Simulation summary

Compound; Case; Functional; Remark; Lower bound of log10 of the oxidized-Mo-to-HfO2 uptake-rate ratio at 250 °C; Lower bound of log10 of the oxidized-Mo-to-HfO2 uptake-rate ratio at 400 °C; Lower bound of log10 of the oxidized-Mo-to-HfO2 uptake-rate ratio at 550 °C; Upper limit of log10 of the uptake rate on oxidised Mo over that on HfO2 at 250 °C; Upper limit of log10 of the uptake rate on oxidised Mo over that on HfO2 at 400 °C; Upper limit of log10 of the uptake rate on oxidised Mo over that on HfO2 at 550 °C
a-MoO3 (4.1 OH/nm², model of Mo native oxide) vs. a-HfO2 (6.7 OH/nm²); initial uptake of MoO2Cl2 with no inhibitor, gas-phase precursor at a pressure of 10 Pa; transition-state theory on r²SCAN+rVV10 (no better than guessing on published processes); "this method missed its lab check on sticking probabilities; first steps on ideal surfaces, not a film's selectivity; one patch of a glass that a learned potential made; the limits are for a further step that takes 1 s or no time; this approach missed its lab check on selectivity; uptake on oxidised Mo is rough"; -5.7; -5.4; -5.1; -1.1; -1.8; -2.1